First-principles data

Si dangling-bond trap with three C back-bonds near the nitridated SiO₂/4H-SiC interface on the polar faces, 0.7 Å into the 4H-SiC from interface 1, the Si face, (0001), of 4H-SiC against nitrided SiO2 | TASK (remark: one site in one model; the same calculation in HSE06 failed its lab check) | Et − Ev (+1/0), 4H-SiC 1.16 eV | Et − Ev (0/-1), 4H-SiC 2.61 eV